* Nb15CoB16 (space group Cmm2): r²SCAN E<sub>f</sub> -0.77 eV per atom
* ScNiCu (space group Cmcm, No. 63): r²SCAN E<sub>f</sub> -0.35 eV per atom
* Y<sub>2</sub>Cd<sub>3</sub>Si (space group Pmc2<sub>1</sub>, No. 26): r²SCAN E<sub>f</sub> -0.43 eV per atom
* LaRhGe<sub>2</sub> (space group Cmcm, No. 63): r²SCAN E<sub>f</sub> -0.93 eV per atom
* Ba<sub>6</sub>SnNb<sub>4</sub>O<sub>18</sub> (space group R-3m, No. 166): HSE E<sub>f</sub> -2.89 eV per atom
* Ba<sub>2</sub>Zr<sub>2</sub>O<sub>5</sub> (space group P4/mmm, No. 123): r²SCAN E<sub>f</sub> -3.23 eV per atom
* TiTaSbO<sub>6</sub> (space group Cc, No. 9): r2SCAN+U E<sub>f</sub> -2.77 eV per atom
* BaCu2SnSe4 (space group Ama2): r²SCAN E<sub>f</sub> -0.88 eV per atom
* RbAg<sub>3</sub>Te<sub>2</sub> (space group C2/m, No. 12): r2SCAN+rVV10 E<sub>f</sub> -0.45 eV per atom
* Zn<sub>4</sub>OS<sub>3</sub> (space group P-43m, No. 215): r²SCAN E<sub>f</sub> -1.07 eV per atom
* LaAlGe (space group I4<sub>1</sub>md, No. 109): r²SCAN E<sub>f</sub> -0.80 eV per atom
* BaMnAsF (space group P4/nmm, No. 129): r2SCAN+rVV10 E<sub>f</sub> -2.24 eV per atom
* Ca<sub>3</sub>Ag<sub>3</sub>In<sub>8</sub> (space group Immm, No. 71): r²SCAN E<sub>f</sub> -0.39 eV per atom
* LiMg<sub>6</sub>CrO<sub>8</sub> (space group P4/mmm, No. 123): HSE E<sub>f</sub> -2.64 eV per atom
* Sr<sub>2</sub>Pd<sub>2</sub>Bi (space group Immm, No. 71): r²SCAN E<sub>f</sub> -0.78 eV per atom
* TaV<sub>2</sub>W<sub>2</sub>Si<sub>10</sub> (space group I4/mmm, No. 139): r²SCAN E<sub>f</sub> -0.36 eV per atom